| compound | symmetry | functional | HSE06+SOC band gap [eV] | signed inversion gap at the HSE06 level (positive if normal, negative if inverted) [eV] |
|---|---|---|---|---|
| LiBi₂AsTe₂ | No. 164 | HSE06 with spin-orbit coupling | 0.00 | -0.38 |